Calculated properties

Within PBE, Ni2Pd5Co3 (#156) (pressurized to 2.5 GPa) is found to have a cell volume per atom of 13 Å^3/atom.

Ga7BN8 (Pm) was studied in PET-OMAD-S (machine-learned potential), where its cell volume per atom equals 11 Å^3/atom.